| Formula | Symmetry | Case | Method | Remark | Sharvin conductance per unit width [G₀/nm] | Ballistic conductance per unit cross-sectional area [×10¹⁵ S/m²] | Ballistic conductance per unit area normalised by its bulk value | Conductivity ratio σ/σ$_{bulk}$ assuming equal, constant relaxation times | G↑/(G↑ + G↓) in the ballistic limit (↑ = majority spin) [%] | Ballistic conductance normalised by that of the bare film for the same transport direction |
|---|---|---|---|---|---|---|---|---|---|---|
| ruthenium monoaluminide | Pm$\bar{3}$m | self-supporting film (orientation (110), thickness 1.05 nm), 5 atomic layers, with 7.9 H atoms/nm² adsorbed in an ordered layer on the top face, 300 K, current along [1-10] | DFT (r2SCAN) | not checked against measurements; magnetic here, unlike the bulk, perhaps spuriously; functionals differ widely on its moments | 9.97 | 0.733 | 0.538 | 0.449 | 45 | 0.800 |